crystal; system; functional; remark; ΔH(298 K) relative to separated reactants [kJ mol⁻¹]
prereaction complex for the ligand exchange GaH(CH3)2(g) + AlH3(g) → GaH2(CH3)(g) + AlH2(CH3)(g); singlet; PBE0-D3(BJ)//ωB97X-D3(BJ); not checked against measurements; -134.1
pre-reaction complex of the gas-phase oxidative addition MoCl4 + Cl2 → MoCl6; triplet; PW6B95-D3(BJ)//ωB97X-D3(BJ); not checked against measurements; -13.4
post-reaction complex for the gas-phase ligand metathesis RuF5 + Al(CH3)2Cl → RuClF4 + Al(CH3)2F; quartet; PW6B95-D3(BJ)//ωB97X-D3(BJ); not checked against measurements; -240.6
encounter complex in the gas-phase silyl-transfer reaction between AlF3 and Si2Cl6 yielding Al(SiCl3)F2 and SiCl3F; singlet; r2SCAN-D4//ωB97X-D3(BJ); not checked against measurements; -54.0